Simulation summary

Na3Ag3HgF8 (R-3m); r2SCAN; distance between the nearest mercury and fluorine atoms: 2.29 Å; distance between the nearest sodium and fluorine atoms: 2.31 Å; distance between the nearest silver and fluorine atoms: 2.49 Å
monoclinic titanium cobalt iridium arsenide Ti₂CoIrAs₂ (Pm); r2SCAN; distance between the nearest cobalt and arsenic atoms: 2.39 Å; distance between the nearest titanium and cobalt atoms: 2.39 Å; distance between the nearest titanium and iridium atoms: 2.51 Å